DFT results

crystal, space group, theory, result, experiment
orthorhombic Sn2Al5Zr3, "Cmmm, orthorhombic", r2SCAN meta-GGA, density ρ 5.49 g/cm3; energy relative to the most stable decomposition products 89 meV per atom; energy of cohesion 4.59 eV per atom; total DOS at the Fermi energy 0.35 per eV per atom, -
SrCu2O2, I41/amd, r2SCAN meta-GGA, density ρ 5.62 g/cm3; energy relative to the most stable decomposition products 29 meV per atom; energy of cohesion 4.58 eV per atom, "density = 5.51 g/cm³ (single crystal, direct density measurement)"
LaCuTe2, P21/c, r2SCAN meta-GGA, density ρ 6.70 g/cm3; energy relative to the most stable decomposition products 31 meV per atom; energy of cohesion 4.28 eV per atom, -
AcScO3, Pnma, r2SCAN meta-GGA, density ρ 7.64 g/cm3; energy relative to the most stable decomposition products -95 meV per atom; energy of cohesion 7.04 eV per atom, -
triclinic SnPbSrF6, "P-1, triclinic", r2SCAN+rVV10, density ρ 5.71 g/cm3; energy relative to the most stable decomposition products 34 meV per atom; energy of cohesion 4.62 eV per atom, -
tetragonal RuAcSi, "P4/nmm, tetragonal", r2SCAN meta-GGA, density ρ 8.16 g/cm3; energy of cohesion 5.60 eV per atom; total DOS at the Fermi energy 0.635 per eV per atom, -
trigonal MgBa2H6, "P-3m1, trigonal", r2SCAN meta-GGA, density ρ 3.99 g/cm3; energy relative to the most stable decomposition products -23 meV per atom; energy of cohesion 2.77 eV per atom, -
rhombohedral TlNaO2, "R-3m, rhombohedral", r2SCAN meta-GGA, density ρ 8.02 g/cm3; energy relative to the most stable decomposition products -151 meV per atom; energy of cohesion 3.42 eV per atom, -
tetragonal Rh2ScGe, "I4/mmm, tetragonal", r2SCAN meta-GGA, density ρ 9.03 g/cm3; energy relative to the most stable decomposition products 19 meV per atom; energy of cohesion 5.61 eV per atom; total DOS at the Fermi energy 0.25 per eV per atom, -
orthorhombic bismuth orthoborate (BiBO3), "Pnma, orthorhombic", r2SCAN meta-GGA, density ρ 7.15 g/cm3; energy relative to the most stable decomposition products 40 meV per atom; energy of cohesion 5.34 eV per atom, -
orthorhombic hafnium diphosphide (HfP2), "Pnma, orthorhombic", r2SCAN meta-GGA, density ρ 8.11 g/cm3; energy relative to the most stable decomposition products 6 meV per atom; energy of cohesion 5.39 eV per atom; total DOS at the Fermi energy 0.11 per eV per atom, density = 8.165 g/cm³ (X-ray)
orthorhombic SnLuKO4, "Pnma, orthorhombic", r2SCAN+rVV10, density ρ 6.92 g/cm3; energy relative to the most stable decomposition products 9 meV per atom; energy of cohesion 5.54 eV per atom, -